First-principles data

LDA (VWN) run on ordered MoS₁.₅Se₀.₅ in #11, sheet, layer number N = 1 finished: theoretical direct band gap = 1.631 eV